Simulation summary

We ran DFT-PBE on the lanthanum lead tantalum oxide LaPb2TaO6 (space group C2/m, no. 12) (biaxially strained by +3% in the (001) plane, cell otherwise fixed) and found that its hole mass (harmonic mean over directions) is 0.890 m_e.
We ran DFT-r2SCAN on Ga3AlP4 (space group Cm) (-2% biaxial strain in the (010) plane) and found that its hole mass (harmonic mean over directions) is 0.272 m_e, its energy relative to the unstrained cell is 10.38 meV/atom and its mean in-plane stress, positive in tension is -4.044 GPa.
We ran DFT-PBEsol on the zinc indium scandium oxide Zn2InScO5 (space group P63/mmc, no. 194) and found that its hole mass (harmonic mean over directions) is 1.028 m_e.
When In2Ga4ScAlSe12 (space group P1, no. 1) is calculated with DFT-PBEsol, the hole mass (harmonic mean over directions) is 0.786 m_e.